Calculated properties

When the (1 1 2) facet of Pd$_{2}$GdO$_{4}$ [I4$_{1}$/a] is calculated with r²SCAN, the surface energy is 1.60 J/m².
We ran r²SCAN on the (0 1 0) facet of Sn$_{13}$Co$_{2}$ [P-1] (non-spin-polarized) and found that its surface energy is 0.55 J/m².
When W$_{2}$Zn$_{3}$O$_{9}$ [P2$_{1}$/m] is calculated with HSE06, the net moment is 0.00 μB per atom.
We ran HSEsol on FeLu$_{8}$Ge$_{3}$O$_{20}$ [P1] and found that its largest atomic moment is 2.95 μB, its magnetisation is 0.00 T and its lead of parallel spins over the best other order is -2 meV per magnetic atom.
When the (1 1 0) facet of Cu$_{2}$PdTi$_{2}$ [Immm] is calculated with the study of adsorption in HSE06+D4 (starting from r2SCAN's structures), the adsorption energy of H by HSE06+D4 is -0.99 eV, the adsorption energy of CO by HSE06+D4 is -2.309 eV and the adsorption energy of H less that of CO by HSE06+D4 is 1.32 eV.
When In$_{3}$Pt$_{4}$Sr$_{2}$ [Cmce] is calculated with r²SCAN, the energy of formation is -0.81 eV per atom.
When Ga$_{18}$O$_{42}$As$_{5}$N [P1] is calculated with HSEsol, the calculated band gap with spin-orbit coupling is 4.19 eV, the density is 5.28 g/cm³ and the energy above competing phases is 36 meV/atom.
When Os$_{2}$B$_{3}$ [P6$_{3}$/mmc] is calculated with r²SCAN, the energy of formation is -0.27 eV per atom.
When HoNaTe$_{2}$ [R-3m] is calculated with r2SCAN+rVV10 (remark: 4f moments left out), the net moment is 0.00 μB per atom.
When the (103) surface of GdSi2 [I41/amd] is calculated with r²SCAN, the surface energy is 0.75 J/m².
We ran HSE06+D3 on KSnAs [P63mc] and found that its net moment is 0.00 μB per atom.
We ran r²SCAN on BiSnTi$_{6}$ [Amm2] and found that its density is 6.88 g/cm³, its energy above competing phases is 23 meV/atom, its cohesive energy is 4.45 eV/atom and its states at Fermi level is 0.51 per eV per atom.